LaAu2Cd2 (I4/mmm) / r2SCAN / ab-plane electron-phonon resistivity at 300 K: 14.59 μΩ cm / phonon-induced electrical resistivity in the c direction at 300 K: 20.22 μΩ cm / λ$_{ep}$: 0.444 / mean free path of electrons at 300 K: 7.865 nm
Sc2PBi (P63/mmc) / HSE06 / frequency of the lowest Γ-point optical mode (negative values denote imaginary frequencies): 60.26 cm^-1
beta-MgCl$_{2}$ (P$\bar{3}$m1) / DD-RSH-CAM / computed lowest direct bandgap: 8.746 eV; vs measured: MgCl2 (R-3m): band gap 9.2 eV
BaZn$_{3}$Al (I4mm) / HSE06 / N(E) within ~0.2 eV of E$_{F}$: 0.481 states/eV per atom / Voigt–Reuss–Hill shear modulus: 21.15 GPa / polycrystalline Young's modulus (Hill): 54.69 GPa / c$_{11}$: 88.89 GPa / c$_{12}$: 6.18 GPa / c$_{13}$: 37.84 GPa
Zn$_{6}$S$_{5}$O (Pm) / HSE06 / formation energy per atom: -1.00 eV per atom
ordered MgS$_{0.2}$Se$_{0.6}$Te$_{0.2}$ (R3m) / LDA / computed bandgap: 1.14 eV
Mo$_{3}$Ru$_{2}$Ni (P$\bar{6}$m2) / OFR2 / N(E) within ~0.2 eV of E$_{F}$: 0.851 states/eV per atom
In2Te5 (I4/m), -4.5% biaxial strain in the (001) plane / PBEsol (remark: without LO-TO splitting) / highest phonon wavenumber at q = 0 (without LO–TO splitting): 191 cm^-1